Calculated properties

(0001)-oriented crystalline SiO2 (α-quartz) with 9.7 geminal surface hydroxyls per nm², N atom (in NH; bonded to H, and to O and Si of the surface) of reacted NH (turned into H2NO (with OH from the slab, on Si)), adsorption density 0.70 nm⁻² | HSE06 ΔSCF on r²SCAN+rVV10 geometries (remark: not checked against measurements; other products may be lower) | core-level N 1s binding-energy shift (relative to N bonded to 3 H in gaseous NH3) 0.29 eV